DFT-LDA predicts that ZnSnN2 (zinc tin nitride) (R-3m) (on the lattice of ZnGeN2) has a second-order elastic constant C33 of 593.2 GPa, a second-order elastic constant C44 of 124.4 GPa, a Poisson's ratio (Hill) of 0.310, a longitudinal sound speed in the polycrystalline material of 7.927 km/s, a transverse sound velocity v_t of the polycrystalline aggregate of 4.160 km/s and a θ_D^el of 660.3 K.